| Formula | Symmetry | Theory | Remark | Highest optical phonon frequency at Γ [cm^-1] |
|---|---|---|---|---|
| Ba2Ti3O8 | C2/m | r2SCAN meta-GGA | has imaginary modes; without LO-TO splitting | 692 |
| ZrGeSe₃S | Cmc2₁, #36 | r2SCAN+rVV10 | without LO-TO splitting | 417 |
| Pb₃FeF₉·H₂O | P-1, #2 | r2SCAN+U | without LO-TO splitting | 3605 |
| glaserite-type K₃TmV₂O₈ | - | r2SCAN meta-GGA | without LO-TO splitting | 967 |
| Ca₄VF₁₀ | C2/m, #12 | r2SCAN+U | without LO-TO splitting | 464 |
| Na2Cd(SO4)2·4H2O | P21/c | r2SCAN meta-GGA | without LO-TO splitting | 3513 |
| AgIn₂SbTe₂ | I-4m2, #119 | r2SCAN+rVV10 | without LO-TO splitting | 181 |
| ZrMoO₄ | C2/m, #12 | r2SCAN+U | without LO-TO splitting | 781 |